Crystal  Space group  Case  Functional  Remark  Formation energy [eV]
orthorhombic Ga2AlN3  No. 20  neutral H_i defect, 48-atom supercell, referenced to the pure elements  r2SCAN  -  3.43
trigonal ordered Hf0.5Zr0.5S1.25Se0.75  No. 156  neutral V_S defect (site 2 of 5), 36-atom supercell, referenced to the pure elements  SevenNet-l3i5+D3(BJ) (machine-learned potential)  -  3.52
rhombohedral HfTi4C2N3  No. 160  neutral V_Ti defect (site 4 of 4), 40-atom supercell, referenced to the pure elements  PBEsol  -  6.63
Pb6SnS7  Immm  neutral Pb vacancy (site 3 of 3), 28-atom cell, from the pure elements  PBEsol  doubtful: it relaxed to a cell whose proportions differ from the given one's by over 8%  1.84
Ga8P5As3  P3m1  neutral Ga vacancy (site 2 of 8), 48-atom cell, from the pure elements  r2SCAN+rVV10  doubtful  4.69
orthorhombic GeAl2O4  No. 40  neutral Ge_i defect, 42-atom supercell, referenced to the pure elements  PBEsol  -  3.56
rhombohedral ordered Mg0.5Zn0.5Al2O4  No. 160  neutral V_Al defect (4-fold site), 56-atom supercell, referenced to the pure elements  PBEsol  -  9.77
cubic Cu6InO8Cl  No. 225  neutral H_i defect, 32-atom supercell, referenced to the pure elements  MACE-MPA-0 (machine-learned potential)  -  -0.41
tetragonal WRu2Ni  No. 123  neutral V_Ni defect, 32-atom supercell, referenced to the pure elements  HSE06  doubtful: it includes the strain energy of another functional's geometry  3.36
orthorhombic La3ZnO  No. 74  neutral C_i defect, 30-atom supercell, referenced to the pure elements  r2SCAN  doubtful: the cell, or its vacuum, may be too small for this result  -0.12
orthorhombic FeBiO4  No. 65  neutral O_i defect, 24-atom supercell, referenced to the pure elements  r2SCAN  doubtful: the cells may be in different spin or electronic states, so their differences needn't come from the stated change  2.09
trigonal NbMo2RuN4  No. 156  neutral V_Ru defect, 32-atom supercell, referenced to the pure elements  SevenNet-l3i5 (machine-learned potential)  -  -1.11
trigonal SnSi6C  No. 156  neutral V_Si defect (site 2 of 6), 32-atom supercell, referenced to the pure elements  LDA  doubtful: it includes the strain energy of another functional's geometry  2.78
orthorhombic ordered BaSe0.25Te0.75  No. 65  neutral H_i defect, 32-atom supercell, referenced to the pure elements  PBEsol  doubtful  1.40
hexagonal HfTa3C2  No. 194  neutral V_C defect, 48-atom supercell, referenced to the pure elements  optPBE-vdW  doubtful: it includes the strain energy of another functional's geometry  1.65
orthorhombic Cs2PdSeTe  No. 44  neutral Cu_i defect, 35-atom supercell, referenced to the pure elements  PBEsol  -  1.84
tetragonal ordered Mg0.25Cd0.5Hg0.25Te  No. 121  neutral Cd_i defect, 40-atom supercell, referenced to the pure elements  HSE06  -  2.05
tetragonal ordered Rb0.5K0.5LiSe  No. 99  neutral V_K defect, 48-atom supercell, referenced to the pure elements  PET-OMAD-S (machine-learned potential)  -  1.76
MgSc2CSb  P4/mmm  neutral Mg-on-Sc antisite, 30-atom cell, from the pure elements  PET-OMat-S (machine-learned potential)  -  1.02
Pd2SnTe3Se3  Cm  neutral Pd vacancy (site 1 of 2), 27-atom cell, from the pure elements  r2SCAN  doubtful: it includes the strain energy of another functional's geometry  1.49
TaMo3Se7Te  Cm  neutral Mo vacancy (next to 6 Se), 24-atom cell, from the pure elements  SevenNet-0 (machine-learned potential)  doubtful: it includes the strain energy of another functional's geometry  2.96
hexagonal Ti6ZnTe2  No. 189  neutral Zn_Ti defect (11-fold site), 27-atom supercell, referenced to the pure elements  PBEsol  -  1.33
tetragonal Zr4CuGa  No. 97  neutral Cu_Zr defect, 24-atom supercell, referenced to the pure elements  PBEsol  -  1.27
trigonal KNiRhCl6  No. 149  neutral V_Cl defect, 27-atom supercell, referenced to the pure elements  WC  doubtful: it includes the strain energy of another functional's geometry  2.52
rhombohedral Na2LiTlCl6  No. 146  neutral Li_Tl defect, 40-atom supercell, referenced to the pure elements  PBEsol  -  0.90
monoclinic Ti3Pt4Si4  No. 12  neutral V_Pt defect, 33-atom supercell, referenced to the pure elements  r2SCAN  -  2.11
rhombohedral MgCd5Te6  No. 146  neutral Te_i defect, 24-atom supercell, referenced to the pure elements  LDA  doubtful: it includes the strain energy of another functional's geometry  1.33
hexagonal YScCSe  No. 186  neutral Y_i defect, 32-atom supercell, referenced to the pure elements  r2SCAN+SOC  doubtful: it includes the strain energy of another functional's geometry  5.39
trigonal ordered GaAs0.875Sb0.125  No. 156  neutral As_i defect, 48-atom supercell, referenced to the pure elements  PET-OMat-S (machine-learned potential)  -  2.42
monoclinic NiGeP3  No. 9  neutral B_i defect, 30-atom supercell, referenced to the pure elements  PBEsol  -  2.17
tetragonal pentatitanium trisilicide (Ti5Si3)  No. 140  neutral V_Ti defect (14-fold site), Si-rich case, periodic cell with 32 atoms  PET-OMAD-S (machine-learned potential)  -  1.63
tetragonal TiMo7  No. 123  neutral V_Mo defect (site 3 of 4), Mo-rich case, periodic cell with 32 atoms  r2SCAN+SOC  doubtful: it includes the strain energy of another functional's geometry  3.97